Computed values

The band of the rock of CH2 bonded to C and Si (mixed with the rock of CH2 bonded to two C; the lower in wavenumber of 2 such; one mode per cell) at the reacting site after the step O-H* + Si(nPr)(OMe)3 → O-Si(nPr)(OMe)2* + MeOH on a-SiO<sub>2</sub> with 4.1 surface OH sites per nm² (computational cell 1.5 nm² in area) was studied in r2SCAN+rVV10 (remark: not checked against measurements; one small patch, and a learned potential made the glass; the product may have lower forms; less sure, as it couples to atoms that were held), where its I<sub>IR</sub> per cell (E ⊥ surface) equals 6.9 km/mol.

The band of the antisymmetric deformation of SiH3 bonded to C (mixed with the umbrella of SiH3 bonded to C; 2 modes per cell) at the reacting site after the step SiH4(g) → SiH3* + H* (at the two atoms of one dimer (bare Si and bare C)) on bare Si(001) slab with the (2×1) reconstruction (computational cell 2.4 nm² in area) was studied in r2SCAN+rVV10 (remark: not checked against measurements; this method's intensities are noisy on Si and Ge, and weak ones by twofold or more; the structure has an imaginary mode, so may not be a minimum; the product may have lower forms), where its I<sub>IR</sub> per cell (E ⊥ surface) equals 38 km/mol.

Within DFT (PBEsol), the band of the O-C stretch of CH3 bonded to O (3 modes per cell) at the reacting site after the step N-H* + Hf(OMe)4 → N-Hf(OMe)3* + MeOH on β-phase Si<sub>3</sub>N<sub>4</sub> (0001) surface with areal densities of 6.0 NH<sub>2</sub>/nm² and 6.0 NH/nm² (computational cell 1.5 nm² in area) (remark: not checked against measurements; the product may have lower forms) is found to have an I<sub>IR</sub> per cell (E ⊥ surface) of 22 km/mol.

The band of the Si-O stretch of O bonded to two Hf and Si (mixed with the skeletal bend at Si bonded to three C and O; one mode per cell) at the reacting site after the step O-H* + SiMe3(NMe2) → O-SiMe3* + HNMe2 on hydroxylated monoclinic HfO<sub>2</sub>(-111) with terminal and bridging OH densities of 2.3 and 2.3 nm⁻² respectively (computational cell 1.3 nm² in area) was studied in DFT (PBEsol) (remark: not checked against measurements; the product may have lower forms), where its I<sub>IR</sub> per cell (E ⊥ surface) equals 200 km/mol.